Calculations on the (10-10) surface of Ti2Cu3Si (space group P63/mmc) (4.2 Å film) with DFT (PBEsol) yield a work function of 4.12 eV.

Calculations on the (010) face of Sc2In2GaN5 (space group Immm, No. 71) (thickness t = 4.6 Å) with sX-LDA yield an electron affinity of 3.28 eV.

With DFT (PBEsol), we obtain for the (100) face of TiCo (space group Pnma, No. 62) (thickness t = 7.8 Å) a density of states within about 0.2 eV of the Fermi level of 0.908 states/eV per atom.

Calculations on SnSi2GeSe8 (space group C2, No. 5) with BEEF-vdW (remark: doubtful) yield a hole mass (harmonic mean over directions) of 0.666 m_e.